Calculated properties

compound & symmetry & system & theory & remark & result \\
\hline
tetragonal Cu$_{4}$Ag$_{5}$ & I4/mmm & substitutional Ni impurity at the Cu site (Ni$_{\mathrm{Cu}}$) (8-fold site), x_Ni = 25% & vdW-DF-cx & - & mean density of states in a window of roughly ±0.4 eV centred on E$_{F}$ 0.425 states/eV per atom \\
hexagonal Ni$_{3}$Ge & P6$_{3}$/mmc & - & r2SCAN & - & mean density of states in a window of roughly ±0.4 eV centred on E$_{F}$ 0.835 states/eV per atom \\
trigonal Y$_{3}$SeS$_{2}$ & P$\bar{3}$m1 & neutral vacancy on the Se sublattice (V$_{\mathrm{Se}}$), cell size N$_{atoms}$ = 24 & PBEsol & - & mean density of states in a window of roughly ±0.4 eV centred on E$_{F}$ 0.483 states/eV per atom \\
AuAg3In & R3m & Pb substituting for In, 1 in 7 & PBEsol & - & mean density of states in a window of roughly ±0.4 eV centred on E$_{F}$ 0.301 states/eV per atom \\
tetragonal Sn$_{3}$AuPt$_{4}$Ca$_{2}$ & P$\bar{4}$m2 & - & r2SCAN & - & mean density of states in a window of roughly ±0.4 eV centred on E$_{F}$ 0.410 states/eV per atom \\
2H-niobium disulphide & - & substitutional Y impurity at the Nb site (Y$_{\mathrm{Nb}}$), 1 in every 8 substituted & HSE06+D3(BJ) & doubtful: the cells may differ in a second way, such as a distortion that only some of them made, so their differences needn't come from the stated change & mean density of states in a window of roughly ±0.4 eV centred on E$_{F}$ 0.313 states/eV per atom \\
trigonal Sn$_{8}$Cu$_{3}$Au$_{5}$ & P$\bar{3}$m1 & - & r2SCAN & - & mean density of states in a window of roughly ±0.4 eV centred on E$_{F}$ 0.333 states/eV per atom \\
hexagonal Ru$_{2}$B$_{3}$ & P6$_{3}$/mmc & - & vdW-DF3-opt2 & - & mean density of states in a window of roughly ±0.4 eV centred on E$_{F}$ 0.211 states/eV per atom \\
tetragonal AgPdZr$_{4}$ & P4/mmm & neutral vacancy on the Zr sublattice (V$_{\mathrm{Zr}}$) (12-fold site), cell size N$_{atoms}$ = 24 & PBEsol & - & mean density of states in a window of roughly ±0.4 eV centred on E$_{F}$ 0.844 states/eV per atom \\
monoclinic Pt$_{2}$Hf$_{2}$Se$_{5}$Te$_{3}$ & Pm & substitutional Cl impurity at the Se site (Cl$_{\mathrm{Se}}$) (site 3 of 5), 1 in every 10 substituted & HSE06+D3(BJ) & - & mean density of states in a window of roughly ±0.4 eV centred on E$_{F}$ 0.144 states/eV per atom \\
Hf2InTe4 & P2/m & Nb substituting for Hf (site 1 of 2), 1 in 8 & vdW-DF-C09 & - & mean density of states in a window of roughly ±0.4 eV centred on E$_{F}$ 0.391 states/eV per atom \\
hexagonal Hf$_{2}$Sc$_{3}$Sb$_{3}$ & P6$_{3}$/mcm & substitutional Bi impurity at the Sb site (Bi$_{\mathrm{Sb}}$), 1 in every 12 substituted & rSCAN & - & mean density of states in a window of roughly ±0.4 eV centred on E$_{F}$ 0.605 states/eV per atom \\
orthorhombic AlAg$_{2}$Ca$_{5}$ & Fmmm & - & SCAN+rVV10 & - & mean density of states in a window of roughly ±0.4 eV centred on E$_{F}$ 0.627 states/eV per atom \\
CrTi3C3N & Cm & neutral N vacancy, 32-atom cell & PBEsol & - & mean density of states in a window of roughly ±0.4 eV centred on E$_{F}$ 0.351 states/eV per atom; spin polarisation near the Fermi level 8.48 %; net magnetic moment of the simulation cell (spin only) 1.663 μB; largest local spin magnetic moment μ$_{spin}$ 1.092 μB \\
monoclinic CuNi$_{2}$Te$_{2}$S$_{4}$ & Cm & - & r²SCAN+rVV10 & - & mean density of states in a window of roughly ±0.4 eV centred on E$_{F}$ 0.524 states/eV per atom \\
tetragonal Al$_{3}$Ru$_{4}$Ti & I4/mmm & neutral vacancy on the Ti sublattice (V$_{\mathrm{Ti}}$), cell size N$_{atoms}$ = 32 & r2SCAN & - & mean density of states in a window of roughly ±0.4 eV centred on E$_{F}$ 0.813 states/eV per atom \\